Simulation summary

Q: What does r²SCAN give for cubic VCo2Sn(110) surface [Fm-3m, no. 225] (4.2 Å thick film) (remark: doubtful: it includes the strain energy of another functional's geometry)?
A: The γ_surf is 1.6 J/m².

Task: estimate the GGA-PBE result for orthorhombic Ge2N2O(010) surface [Cmc2_1, no. 36] (8.8 Å thick film).
Answer: γ_surf 1.5 J/m²